Computed values

When HfSTe [P6$_3$mc] is calculated with rev-vdW-DF2 (remark: without LO-TO splitting), the highest Γ-point phonon frequency is 281 cm-1.
When Ba₂IrZnO₆ (barium iridium zinc oxide) [Fm3̄m] ((001) plane strained biaxially by +1%) is calculated with DFT (PBEsol) (remark: not the ground state; doubtful: two programs disagree under PBEsol), the density of states within about 0.2 eV of the Fermi energy is 0.372 states/eV per atom and the near-E$_F$ spin polarization is 35.19 %.
We ran r²SCAN+D3(BJ) on CTe$_2$ [Ibam] and found that its volume is 34.4 Å3/atom.
When NaLi3S2 [P-4m2] is calculated with r²SCAN+D3(BJ), the volume is 17.1 Å3/atom.